Q: What does HISS give for the Al_Si-S_Si complex in c-Si (total magnetization (μB): 0 for q = +1, 1 for q = 0) (remark: such values missed their lab check)?
A: The relaxation energy in charge state +1, from the equilibrium geometry of charge state 0 is 0.40 eV, the electron–phonon coupling strength (Huang–Rhys factor) in charge state +1, from the geometry of charge state 0 is 13, the effective vibrational quantum ħΩ at charge +1 along the generalized coordinate Q between charge states +1 and 0 is 31 meV, the relaxation energy in charge state 0, from the equilibrium geometry of charge state +1 is 0.15 eV, the electron–phonon coupling strength (Huang–Rhys factor) in charge state 0, from the geometry of charge state +1 is 7.1 and the effective vibrational quantum ħΩ at charge 0 along the generalized coordinate Q between charge states +1 and 0 is 21 meV.